DFT results

RPBE gives Pd diffusion along the Σ7 (21-30)[0001] symmetric tilt grain boundary in hcp Ru (remark: the same calculation in r2SCAN missed its lab check) a migration barrier of the pair of substitutional Pd and a vacancy on Ru sites (along [0001]) of 1.87 eV, a migration barrier of the pair of substitutional Pd and a vacancy on Ru sites (along [4-510]) of 2.56 eV and a migration barrier of the Pd interstitial or interstitialcy (along [0001]) of 1.93 eV.